Computed values

| Compound | Symmetry | System | Theory | Remark | Result |
|---|---|---|---|---|---|
| rhombohedral ClCsF$_6$ | #148 | - | SevenNet-0 (machine-learned potential) | - | atomic volume 18.2 Å³/atom |
| triclinic SSb$_6$Se$_3$Te$_5$ | #1 | point defect V$_{Se}$[0] (site 2 of 3), supercell size: 30 atoms, reference: pure elements | rVV10 | - | E$_f$ 1.30 eV |
| orthorhombic NiPSc(010) surface | #62 | t$_{film}$ = 7.4 Å | vdW-DF3-opt2 | - | WF 4.17 eV |
| orthorhombic Al$_3$Co$_3$Ti$_2$W | #38 | - | PBEsol | - | density of states within about 0.4 eV of the Fermi energy 0.729 states/eV per atom |
| WPt4Cu3 | C2/m | neutral Pt vacancy, 32-atom cell, from the pure elements | HSE06 | doubtful: it includes the strain energy of another functional's geometry | E$_f$ 2.57 eV |
| orthorhombic Na$_2$PSe$_3$ | #64 | point defect N$_{P}$, substituted fraction x = 1/4 | r2SCAN | - | substitution energy E$_{sub}$ 3.42 eV |
| monoclinic Au$_3$Cu$_6$Zn$_2$ | #12 | - | r2SCAN | - | mean interatomic distance between copper and its 12 nearest neighbouring atoms 2.674 Å; mean interatomic distance between zinc and its 12 nearest neighbouring atoms 2.677 Å |
| VW4Si3 | I4/mcm | - | MS-PBEl | - | density of states within about 0.4 eV of the Fermi energy 0.528 states/eV per atom |